First-principles data

rSCAN predicts that PdNiSi₂ (space group P2₁) has a DOS near EF (about ±0.2 eV) of 0.295 states/eV per atom.
r2SCAN predicts that PtAgCuAl (space group Pmmm) (-0.5% axial strain in the [010] direction) has a DOS near EF (about ±0.2 eV) of 0.347 states/eV per atom, an average Fermi velocity of 7.718 10⁵ m/s, an energy relative to the unstrained structure of 0.080 meV/atom and an axial stress under uniaxial loading (tensile positive) of -0.258 GPa.